Computed values

ordered Mg0.5Cd0.5Ag (Fm-3m), neutral cadmium on the silver site (Cd_Ag), relative to the pure elements, supercell of 32 atoms by DFT (r2SCAN) → defect formation energy 0.18 eV
ordered Ga0.4Al0.6 (010) surface (C2/m), 10.3-Å-thick slab by DFT (PBE) (remark: doubtful) → density of states within about 0.2 eV of the Fermi level 0.491 states/eV per atom
Cd2GeSiO6 (R3) by DFT (PBE) → volume 11.3 Å³/atom
cadmium monoxide (110) surface (Fm-3m), 9.9-Å-thick slab by DFT (PBEsol) → density of states within about 0.2 eV of the Fermi level 0.182 states/eV per atom